DFT results

formula	space group	case	observed	functional	theoretical bandgap energy [eV]
cobalt ruthenium phosphide (CoRuP₂)	P2₁/m	-	-	SCAN+rVV10	0.00
magnesium gold tin sulfide (MgAu₂SnS₄)	I-42m	-	-	PBEsol	0.00
Ga2Al3P5	R3m	+1.2% uniaxial strain along [11-20]	-	r2SCAN	1.79
NiAs-type SnAu	-	+1.5% uniaxial strain along [0001]	unstrained SnAu (B8_1, P63/mmc): band gap 0 eV (a metal, no gap)	HSE06	0.00